DFT results

Task: estimate the DFT (PBEsol) result for titanium tantalum carbide (Ti3Ta5C4) (P3m1).
Answer: near-Fermi-level density of states (DOS, window half-width ≈ 0.4 eV) 0.643 states/eV per atom

Task: estimate the MACE-MPA-0 (machine-learned potential) result for mercury gallium aluminum oxide (Hg2GaAlO4) (P-3m1).
Answer: G_Hill 41.71 GPa, VRH Young's modulus 112.5 GPa, single-crystal elastic constant C11 240.2 GPa, single-crystal elastic constant C12 102.7 GPa, single-crystal elastic constant C13 40.20 GPa and single-crystal elastic constant C33 271.0 GPa

Task: estimate the DFT (PBE) result for EuPbS2 (R-3m) (-4.5% biaxial strain in the (0001) plane, other dimensions held).
Answer: net magnetization 1.75 μB/atom

Q: What does DFT (PBEsol) give for the Co-Ag-Cu compound CoAgCu (Imm2)?
A: The net magnetization is 0.53 μB/atom.